Calculated properties

the reaction SiCl4* → SiCl3* + Cl* on Si-terminated tetragonal MoSi2(112) precovered with 8.1 CO per nm², 1.24 nm² cell; r²SCAN+rVV10//rev-vdW-DF2 (remark: the same calculation in rev-vdW-DF2 missed its lab check on clean surfaces' barriers; the layer has a lower arrangement that the search missed; the surface itself rearranges; counts from the reactant's rearranged layer; the top may be too high, as its layer is in a higher form than the reactant's; may include a further rebuilding of the surface); Ea,app (from the gas-phase reactant): 0.84 eV; transition-state destabilisation relative to the clean surface, both energies referenced to the gas (positive = less stable): 0.32 eV